We ran r2SCAN+rVV10 on a hcp Er(10-11)/cubic TiW(110) [bcc (110)] stack and found that its work of separation is 3.10 J/m2, its d_min (film–substrate) is 2.79 Å and its ΔΦ (film relative to the substrate) is -1.30 eV.
When a rhombohedral LaAlO3(10-14)/cubic GaN(110) stack is calculated with r2SCAN+rVV10, the work of separation is 2.29 J/m2, the d_min (film–substrate) is 1.86 Å and the interface dipole barrier is -1.07 eV.
When a β-W(110)/cubic GaAs(110) stack is calculated with r2SCAN+rVV10 (remark: this method failed a lab check: work of separation), the work of separation is 3.02 J/m2.
When substitutional Al on the Si site at the C49-TiSi2(021)/Si(110) interface (1.19·10¹⁴ at./cm²) is calculated with HSE06 (remark: an idealized interface; the same calculation in r2SCAN failed its lab check), the Schottky barrier height for electrons, φ_Bn is 0.69 eV and the valence-band Schottky barrier is 0.46 eV.
When the ZnS1−xSex (x = 0.0625)–ZnxMg1−xS (x = 0.5) heterointerface (substrate: Zn0.5Mg0.5S(110)) is calculated with HSE06 + spin-orbit coupling, the conduction band lineup (second layer measured from the first layer) is 0.300 eV, the valence band lineup (first layer measured from the second layer) is 0.582 eV, the theoretical E_g(first layer) is 2.999 eV and the theoretical E_g(second layer) is 3.880 eV.
When pyrochlore Ca2Ta2O7(100) on a hexagonal CdSe(11-20) substrate is calculated with r2SCAN+rVV10 with HSE06 band edges, the valence band lineup (film measured from the substrate) is -1.36 eV and the conduction band lineup (film measured from the substrate) is 0.89 eV.
When P42/mnm IrO2(110) on R-3 In6WO12(12-3-1) is calculated with r2SCAN+rVV10 (remark: this method failed a lab check: work of separation), the work of separation is 2.00 J/m2.
When largely disordered PtZr on amorphous Al2O3 is calculated with r2SCAN (remark: a learned potential made the glass; this method failed its lab check), the WF_eff is 3.590 eV.